r2SCAN meta-GGA run on amorphous 4:2:3 indium-gallium-zinc oxide, In atom (bonded to 6 O; 3.03 Å from the defect) at interstitial H (charge +1; as a hydroxyl; nearest metals Zn at 2.3 Å, Zn at 2.4 Å, Zn at 2.4 Å, In at 2.5 Å and Ga at 3.0 Å) (remark: not checked against measurements; a learned potential made the glass; without the cell's charged background, about 0.2 eV higher per unit of positive charge; with the core hole its sign may differ) finished: In 1s binding energy shift without final-state effects, relative to the In average in the defect-free film = 0.07 eV, initial-state indium 1s core-electron binding energy minus that of the same atom without the defect = 0.04 eV
RPBE//rev-vdW-DF2 run on the reaction CH2C(C)C(CH)CH2* → CH2C(C)C(C)CH2* + H* on Ru(10-15) (remark: not checked against measurements) finished: ΔEr (each adsorbed species calculated separately) = -0.38 eV
r2SCAN with semicore states run on a-InGaZnO4 (cooling rate 3 K/ps), In atom (bonded to 6 O at 2.10 to 2.23 Å), pristine, quenched model 5 (remark: such values missed their lab check, which had only other elements; a learned potential made the glass) finished: ¹¹⁵In nuclear quadrupole coupling constant (C_Q) = -148 MHz
ωB97M-V//ωB97X-D3(BJ) run on gas-phase dissociation AlCl3(py)⁺ → AlCl2(py)⁺ + Cl, py: pyridine (remark: not checked against measurements) finished: energy change on dissociation at 0 K = 1.04 eV
r2SCAN meta-GGA run on B4 zinc monoxide, hydrogen–copper defect pair (H(i)–Cu(Zn)), charge +1, Cs symmetry, local vibrational mode: the 2nd highest of 4, a bend or wag of H across its bond to O finished: proportion of the vibrational mode's kinetic energy localised on the hydrogen of the defect = 0.87, squared amplitude of the normalised mass-weighted eigenvector on one O atom at a distance of 0.97 Å from the defect H = 0.08, inclination to the c axis of the motion of the hydrogen atom in the defect = 79 deg
B2GP-PLYP-D3(BJ)//ωB97X-D3(BJ) run on gas-phase dissociation GeHMeCl → GeHMe + Cl (remark: not checked against measurements) finished: bond dissociation energy (BDE) at 0 K = 3.11 eV
r2SCAN+rVV10 run on otherwise H-covered Ge(110), loss peak (mostly the Ge-H stretch of GeH bonded to three Ge) in the infrared difference spectrum (after less before, reacting groups only, field normal to the surface, 20 cm-1 line width) of the step GeH4(g) → GeH3* + H* (at two bonded surface atoms (bare Ge and bare Ge)), 1.4 nm² cell (remark: the product may have lower forms) finished: harmonic frequency = 2019 cm⁻¹
r2SCAN+rVV10 run on tetragonal P42/nmc ZrO2 with Y substituting 6.25% of the cation sites and charge-compensating vacancies on 1.56% of the O sites, in-plane lattice fixed to the polar phase's (111) plane at -3% biaxial strain, most stable orientation of this phase, one Zr30Y2O63 special quasirandom structure (remark: the tetragonal cell is distorted, and is tetragonal only on average) finished: ECN(Y) = 7.7, mean Y bond length = 2.307 Å, ECN(Zr) = 6.6, mean Zr bond length = 2.142 Å, ECN(O) = 3.4, mean O bond length = 2.150 Å
ωB97M-V//ωB97X-D3(BJ) run on gas-phase dissociative ionization e⁻ + GaCl3(NHMe2) → GaCl2(NHMe2)⁺ + Cl + 2 e⁻ (remark: not checked against measurements) finished: thermodynamic threshold energy at 0 K = 10.92 eV
ωB97X-D3(BJ) run on gaseous TiMeF, name: fluoro(methyl)titanium finished: internuclear separation R(Ti–C) = 2.111 Å, internuclear separation R(Ti–F) = 1.808 Å, C–Ti–F interatomic angle = 128 deg
RPBE run on O at an asymmetric GB (Σ75, 52.2°, (3 -4 0)/(2 -11 10)) in RuAl (CsCl prototype), lowest-energy configuration found, 3.0 solute atoms/nm² (remark: not checked against measurements) finished: mean E_seg per solute atom (vs. most stable site in bulk RuAl, negative = bound) = -1.64 eV
HSE06 hybrid DFT run on hydrogen interstitial (H_i) in a-In-Ga-Zn-O with In:Ga:Zn = 4:1:1, averaged over 6 sites with the hydroxyl O coordinated by 2 In and 1 Zn (remark: a learned potential made the glass; not checked against measurements) finished: minimum activation energy for a single proton jump to another O, charge state +1 = 0.67 eV
r2SCAN+rVV10 run on amorphous SiOCN with 11% H (modelled as Si40O40N18C10H14), reaction Si-O + NH3 → Si-NH2 + H-O of one molecule with one Si-O bond, at one 1.64 Å bond picked as typical, with the attacked Si bonded to 4 O, and the leaving O to 2 Si at an angle of 114° to the bond (remark: the glass is a bond-switching model; the search may have missed a lower form) finished: calculated Eg (Γ point, TS) = 4.91 eV
CCSD(T)//ωB97X-D3(BJ) run on the gas-phase dissociation Mo(OH) → Mo + OH (remark: not checked against measurements) finished: bond dissociation energy (BDE) at 0 K = 3.58 eV
r2SCAN+rVV10//rev-vdW-DF2 run on N–O bond breaking in NO* to yield N* and O* on Si-terminated IrSi(011) (crystal axes b < a < c) (remark: the same calculation in rev-vdW-DF2 missed its lab check) finished: reaction barrier measured from the adsorbed reactant = 0.31 eV
HSE06 hybrid DFT run on c-elemental silicon, hydrogen–platinum defect pair (H(i)–Pt(Si)), charge 0, spin 1/2, about Cs symmetry, nucleus: Si with 4 Si at 2.35 to 2.36 Å, 3.95 Å from the atom with the most spin, mean of 2 alike (remark: the isotropic part lacks core polarization) finished: ²⁹Si isotropic hf coupling (Axx + Ayy + Azz)/3 = -15.9 MHz, anisotropic ²⁹Si hyperfine constant b (A∥ = a + 2b) = -3.02 MHz
r2SCAN meta-GGA run on zinc blende aluminium arsenide [F-43m], hydrogen–vacancy defect pair (H(i)–V(As)), lowest formation energy configuration for each q (remark: not checked against measurements) finished: (0/-) defect level above the top of the valence band = 1.57 eV, pressure coefficient of ε(0/-1) − EV = -5 meV/GPa, pressure derivative of the (0/-1) level depth below the conduction-band minimum = -15 meV/GPa
r2SCAN+rVV10 on rescaled rev-vdW-DF2 geometries run on single Zn-for-Al substitution in the surface plane of CoAl(110) with mixed Al/Co termination (remark: the same calculation in rev-vdW-DF2 missed its lab check on pure metals; the slab may have a lower magnetic state) finished: E_sub (Zn replacing Al, solid Zn and Al as references) = 1.07 eV, E_seg (vs. equivalent site 4.1 Å deep, negative when this site is preferred) = -0.21 eV
HSE06 hybrid DFT run on C dangling bond (three Si back bonds) near the interface of SiO2 with the polar faces of 4H-SiC, 0.8 Å into the 4H-SiC from interface 2, the C face, (000-1), of 4H-SiC against SiO2, total charge 0, reaction: C• + NH3 → C-NH2 + H (remark: one path at one site in one model; not checked against measurements) finished: barrier for the forward reaction = 3.43 eV, Ea,rev = 1.09 eV, ΔE_rxn = 2.33 eV
PBEsol on HSE06 geometries run on low quartz (silicon(IV) oxide), fluorine–fluorine defect pair (F(i)–F(i)), charge -1, spin 1/2, about C1 symmetry, nucleus: Si with 2 F at 1.66 to 1.70 Å and 4 O at 1.68 to 1.85 Å, 1.85 Å from the atom with the most spin (remark: this charge is never the stable one; HSE06, which gave the structure, may spread the hole too far; the isotropic part lacks core polarization) finished: ²⁹Si isotropic hf coupling (Axx + Ayy + Azz)/3 = 16.0 MHz, anisotropic ²⁹Si hyperfine constant b (A∥ = a + 2b) = 0.27 MHz
ωB97M-V//PBE0-D3(BJ) run on gas-phase reaction TeH(iBu) → Te + isobutane (remark: not checked against measurements; the products need a change of spin) finished: enthalpy of activation at 298 K (one step) = 160.0 kJ/mol, single-step barrier height in Gibbs free energy at 298 K and 1 bar = 160 kJ/mol, single-step barrier height in Gibbs free energy at 500 K and 1 bar = 161 kJ/mol, single-step barrier height in Gibbs free energy at 700 K and 1 bar = 163 kJ/mol
HSE06 on r2SCAN+rVV10 geometries run on planar-constrained layered hexagonal phase of AlN with yttrium occupying entire c-axis columns at a cation fraction of 25%, Al36Y12N48 supercell, zero stress (remark: not checked against measurements) finished: valence band offset relative to the wurtzite phase (anion-aligned) = 1.18 eV, E_CBM − E_CBM(wurtzite), aligned at the anions = -0.60 eV
PBE0-D3(BJ)//ωB97X-D3(BJ) run on gas-phase dissociative ionization e⁻ + SbH2Et → SbH2⁺ + C2H5 + 2 e⁻ (remark: not checked against measurements) finished: thermodynamic threshold energy at 0 K = 10.94 eV
DD-PBE0 on HSE06 geometries run on h-boron nitride, hydrogen–vacancy defect pair (H(i)–V(N)), S = 1/2 center of roughly Cs symmetry in charge state +1, lattice constants from experiment (remark: this charge is never the stable one) finished: integrated spin density summed over all B sites = 0.74 electrons, integrated spin density summed over all H sites = 0.13 electrons, integrated spin density summed over all N sites = 0.13 electrons